Calculated properties

TiCp(NH) adsorbed on N/Ti-terminated TiN(100) | rev-vdW-DF2 | sum of net atomic Bader charges over the adsorbate -0.12 e | work function change upon adsorption at one adsorbate per 1.07 nm² 0.21 eV | highest harmonic wavenumber of the adsorbate 3432 cm^-1
bare Ru(0001) slab, reaction Ru(tmm)(CO)3 → C7H5O3Ru* + H* (by C-H scission; Ru(tmm)(CO)3 = tricarbonyl(trimethylenemethane)ruthenium) at a full inhibitor layer of 3-hexyne (bound by hexyne → C6H9* + ½ H2; 3.2 per nm²), less one molecule per cell,, 1.57 nm² supercell, gas pressure 10 Pa | transition-state theory on optB88-vdW//r²SCAN+rVV10 (remark: not checked against measurements; with estimated vibrations) | decadic logarithm of the rate coefficient in s⁻¹ for reaction out of the adsorbed state at 250 °C -0.4